Computed values

Task: estimate the HSE06 on r2SCAN geometries result for an O atom (bonded to 3 In and 1 Ga; 2.78 Å from the defect) at an O vacancy with two H 2.2 and 4.7 Å away (charge +2; as one H on metal and a hydroxyl; the missing O was bonded to 2 In, 1 Ga and 1 Zn; the metals nearest to the vacant site are Zn at 2.0 Å, Ga at 2.1 Å, In at 2.5 Å, In at 2.9 Å and Ga at 3.2 Å) in amorphous mixed oxide of indium, gallium and zinc in the atomic proportions 1:2:1 (remark: such values missed their lab check; a learned potential made the glass).
Answer: NQCC C_Q for ¹⁷O 2.06 MHz

Task: estimate the r2SCAN+rVV10 result for P21/c Hf₀.₅Zr₀.₅O₂ with 6.25% of the cations replaced by Y and 6.25% by P (zero stress, one Hf₁₄Zr₁₄Y₂P₂O₆₄ special quasirandom structure (SQS)).
Answer: effective coordination number (ECN) of Y 6.0, average first-shell bond length of Y 2.234 angstrom, effective coordination number (ECN) of Hf 6.4, average first-shell bond length of Hf 2.114 angstrom, effective coordination number (ECN) of Zr 6.5 and average first-shell bond length of Zr 2.135 angstrom

Task: estimate the binary-encounter-Bethe (BEB) theory on G0W0 levels//ωB97X-D3(BJ) result for gaseous HNCO (name: isocyanic acid) (remark: not checked against measurements).
Answer: total ionisation cross section σ_ion for 12 eV electrons 0.0140 Å², total ionisation cross section σ_ion for 15 eV electrons 0.358 Å², total ionisation cross section σ_ion for 20 eV electrons 1.19 Å², total ionisation cross section σ_ion for 30 eV electrons 2.77 Å², total ionisation cross section σ_ion for 50 eV electrons 4.36 Å² and total ionisation cross section σ_ion for 70 eV electrons 4.90 Å²

Q: What does r2SCAN+rVV10 give for polar orthorhombic Hf₀.₅Zr₀.₅O₂ (space group 29) with cation-site Ba at 3.12% and compensating O vacancies on 1.56% of the O sublattice ((001) thin film, in-plane biaxial strain -1%, one Zr₁₆Hf₁₅BaO₆₃ quasirandom supercell, homogeneous ferroelectric switching along the Pbcm path in which O²⁻ penetrates the cation planes) (remark: this method missed its lab check; real films switch at far lower fields)?
A: The Ec,int from the path's maximum slope, forward direction is 17.4 MV/cm and the intrinsic coercive field from the maximum slope of the switching path, backward is 18.4 MV/cm.

Task: estimate the HSE06 result for N on O's site next to a vacancy of In in InGaZnO4 (P2/m) (Ga and Zn ordered in rows, charge -1, spin 1/2, on the In site with 6 O at a mean 2.19 Å and the O site with 1 Ga and 3 In at a mean 2.15 Å, about C1 symmetry, nucleus: Zn with 4 O at 1.93 to 2.10 Å, 2.92 Å from the atom with the most spin) (remark: this charge is never the stable one; the isotropic part lacks core polarization).
Answer: principal component of A(⁶⁷Zn) with the smallest absolute value -1.03 MHz, intermediate-magnitude principal value of the ⁶⁷Zn hyperfine tensor -1.82 MHz and largest-magnitude principal value of the ⁶⁷Zn hyperfine tensor -2.20 MHz

Q: What does HSE06//r2SCAN+rVV10 give for the β-Si₃N₄ (10-10) facet taken from the bare state to a loading of 0.8 adsorbed HBr per nm² (1.32 nm² slab cell) (remark: a rebuilt layer, which a real surface needn't reach)?
A: The E_VBM − E_vac for the upper half of the slab is -5.80 eV and the vacuum-referenced CBM projected on the upper half of the slab is -2.84 eV.

Q: What does r2SCAN give for interphase-boundary diffusion of Sn along coincidence-matched Rh(111)/O-terminated α-quartz SiO₂(0001) (lattices matched 13:4 by surface cells, in-plane rotation 13.9°, SiO₂ lattice strained to fit by -1.5% and -1.5%) (remark: this method missed its lab check; an idealized interface)?
A: The Em of the Sn–vacancy complex on Rh sites, ∥ [-101] is 2.27 eV and the Em of the Sn–vacancy complex on Rh sites, ∥ [1-21] is 2.27 eV.

Task: estimate the r2SCAN result for an O atom (bonded to 4 Zn; 3.49 Å from the defect) at an O vacancy (charge +2; the missing O was bonded to 4 Zn; nearest metals Zn at 2.1 Å, Zn at 2.4 Å, Zn at 2.6 Å, Zn at 3.0 Å and Ga at 3.2 Å) in gallium zinc oxide (amorphous, 1 Ga per 5 Zn) (remark: not checked against measurements; a learned potential made the glass; includes a lasting rearrangement of the glass; without the cell's charged background, about 0.2 eV higher per unit of positive charge; with the core hole its sign may differ).
Answer: initial-state O 1s binding energy relative to the average for oxygen in the defect-free film 0.40 eV and initial-state O 1s core-level binding energy shift relative to the same atom in the defect-free structure 0.23 eV